{"formula": "Pd/Si-terminated Fe2P-type Pd2Si(0001) roughened by 0.5 monolayer of its own atoms on random lattice sites", "case": "mean of 2 samples, cut with its top layer 1.75 Å above the next (Pd/Si) layer, termination variant 1, 145 Å² surface cell", "xc": "r²SCAN", "remark": "not checked against measurements", "fraction of reflected electrons that keep their in-plane wavevector": 0.46, "fraction of electrons reflected into another band": 0.45}
{"formula": "gas-phase ion-pair formation e⁻ + Ru(OMe)2 → Ru(OMe)⁺ + OCH3⁻ + e⁻", "xc": "r2SCAN-D4//ωB97X-D3(BJ)", "remark": "not checked against measurements", "thermochemical threshold energy at 0 K [eV]": 9.34}
{"formula": "[Ga(C2H3N3)(H2O)5]^3+ + C2H3N3 <=> [Ga(C2H3N3)2(H2O)4]^3+ + H2O (aqueous)", "case": "ligand, in any protonation state: 1,2,4-triazole", "xc": "PBE0-D3(BJ)/SMD//B3LYP-D4 with no outer waters", "remark": "the same calculation in ωB97M-V/SMD missed its lab check; the method's mean absolute error on like measurements is 8.8 log units", "log10 of the binding constant at 25 °C": 3.4}
{"formula": "AlN (aluminum nitride)", "sg": "P63mc, #186", "case": "shear displacement of 1/3[-1-123] across the (11-22) slip plane, interlayer distance across the slip plane: 1.01 Å", "xc": "r²SCAN", "slip vector length [Å]": 5.869}
{"formula": "amorphous In-Ga-Zn oxide (In:Ga:Zn = 1:4:1)", "case": "O atom (bonded to 2 In and 1 Ga; 2.58 Å from the defect) at an O vacancy holding one H (charge +1; as H on metal; the missing O was bonded to 1 In and 2 Ga; nearest metals Ga at 1.7 Å, Ga at 1.9 Å, In at 2.2 Å, Ga at 3.4 Å and In at 3.4 Å)", "xc": "r²SCAN", "remark": "not checked against measurements; a learned potential made the glass; without the cell's charged background, about 0.2 eV higher per unit of positive charge; with the core hole its sign may differ", "initial-state O 1s binding-energy shift (relative to its element's mean in the defect-free film) [eV]": -0.19, "initial-state O 1s binding-energy shift (relative to the same atom without the defect) [eV]": 0.47}
{"formula": "Ge-O bond breaking by HF(aq) plus H3O⁺(aq) in GeO2 modeled as a Ge(OH)3-OGe(OH)3 cluster", "case": "associative mechanism, 3 additional explicit waters, preformed etchant complex at 1 mol/L", "xc": "r2SCAN-D4/SMD//B3LYP-D4", "remark": "this method missed its lab check", "Gibbs energy barrier at 25 °C (largest rise from the reactants or any minimum reached first) [kJ/mol]": 26.7, "log10 of the Eyring rate per bond in s⁻¹ (25 °C, 1 mol/L of preassociated etchant)": 8.1}
{"formula": "Ti-doped polar orthorhombic ZrO2 (Pca2₁) with Ti on 3.12% of cation sites", "case": "fully relaxed (zero stress), one Zr31TiO64 SQS realization, single ferroelectric domain, Voigt axes 1 ∥ long lattice vector and 3 ∥ P counted from fluorite", "xc": "LDA", "remark": "not checked against measurements", "elastic constant C11 [GPa]": 393, "elastic constant C22 [GPa]": 390, "elastic constant C33 [GPa]": 371, "elastic constant C23 [GPa]": 130, "elastic constant C13 [GPa]": 123, "elastic constant C12 [GPa]": 160}
{"formula": "an antiparallel bilayer of HfSe2 sliding from AbC AcB to AbC BaC stacking", "case": "under a vertical pressure of 2 GPa, sites lettered from the bottom, anions in capitals", "xc": "optB86b-vdW", "remark": "not checked against measurements; sensitive to the choice of valence shells", "energy of a shear domain wall (Frenkel-Kontorova model) [eV/nm]": 0.889, "energy of a tensile domain wall (Frenkel-Kontorova model) [eV/nm]": 1.394, "width of a tensile domain wall (Frenkel-Kontorova model) [nm]": 5.04}
{"formula": "polar Pca2₁ ZrO2 containing Zn on 6.25% of cation sites together with compensating O-site vacancies on 3.12% of O sites", "case": "fully relaxed (zero stress), one Zr30Zn2O62 SQS realization, single ferroelectric domain, Voigt axes 1 ∥ long lattice vector and 3 ∥ P counted from fluorite", "xc": "r²SCAN", "remark": "not checked against measurements", "elastic constant C44 [GPa]": 66, "elastic constant C55 [GPa]": 63, "elastic constant C66 [GPa]": 84}
{"formula": "reaction AsCl2Br⁺(g) → AsCl2(g) + Br⁺(g)", "xc": "ωB97M-V//ωB97X-D3(BJ)", "remark": "not checked against measurements", "dissociation energy at 0 K [eV]": 4.06}
{"formula": "unsupported 6-cation-layer ZrO2 (100) slab cleaved from the monoclinic P21/c phase", "case": "double-sided H2O adsorption, 1 per side per 28 Å² cell", "xc": "one-shot HSE06 on r2SCAN+rVV10 orbitals and geometries", "remark": "not checked against measurements; sensitive to the arrangement of H", "change in ionisation energy from the bare film (from the bulk band edge, mean of both faces) [eV]": -0.86}
{"formula": "diamond cubic silicon", "case": "C interstitial paired with a substitutional As atom, charge-state-specific ground-state geometry", "xc": "DD-r2SCAN", "transition level above valence band (+1/0) [eV]": 0.64, "pressure coefficient of the transition level's height above the valence band (+1/0) [meV/GPa]": -7, "pressure coefficient of the transition level's depth below the conduction band (+1/0) [meV/GPa]": -10}
{"formula": "protonolysis reaction SiH2Cl2(g) + H2O2(g) → SiHCl2OOH(g) + H2(g)", "xc": "ωB97M-V//ωB97X-D3(BJ)", "remark": "this method missed its lab check on activation energies", "activation enthalpy at 298 K (from separated reactants, singlet path) [kJ/mol]": 128.6}
{"formula": "a free-standing (001) film of 6 cation layers cut from θ (C2/m) Al2O3", "case": "indexed on a 11.8 × 2.9 × 5.6 Å cell, 2×1 cell, with 1 × (O replaced by 2 Cl) on each face per 34 Å² cell", "xc": "LDA on r2SCAN+rVV10 geometries", "remark": "not checked against measurements", "surface energy (mean of both faces, relative to the crystal and free HCl and H2O at 0 K) [J/m2]": 1.22, "energy relative to the bulk α (corundum, R-3c) phase and free HCl and H2O at 0 K [meV per cation]": 344.0, "energy of the crystal that it was cut from relative to the bulk α (corundum, R-3c) phase [meV per cation]": 127.8, "energy change from the bare film (per O replaced by 2 Cl, taking up HCl and giving off H2O, negative if favorable) [eV]": -3.038, "magnitude of the difference between its faces' vacuum levels [eV]": 0.00}
{"formula": "gas-phase reaction B(OSiMe3)3 → B(OSiMe3)2 + OSiMe3", "xc": "a collision-limit estimate on ωB97M-V//PBE0-D3(BJ)", "remark": "not checked against measurements", "log10 of an upper bound on the high-pressure rate constant in s⁻¹ (200 °C)": -48.3, "log10 of an upper bound on the high-pressure rate constant in s⁻¹ (300 °C)": -36.1, "log10 of an upper bound on the high-pressure rate constant in s⁻¹ (400 °C)": -27.4}
{"formula": "adlayer of Cp on Al-terminated θ-CuAl2(001)", "case": "1.46 nm² of surface per periodic cell", "xc": "rev-vdW-DF2", "remark": "not checked against measurements", "mean formation energy per adsorbate (0.7 per nm², against CH4(g) and H2(g)) [eV]": 4.99, "mean formation energy per adsorbate (1.4 per nm², against CH4(g) and H2(g)) [eV]": 5.02, "mean formation energy per adsorbate (2.1 per nm², against CH4(g) and H2(g)) [eV]": 5.02, "mean formation energy per adsorbate (2.7 per nm², against CH4(g) and H2(g)) [eV]": 5.00, "mean formation energy per adsorbate (3.4 per nm², against CH4(g) and H2(g)) [eV]": 5.29, "mean formation energy per adsorbate (4.1 per nm², against CH4(g) and H2(g)) [eV]": 5.45}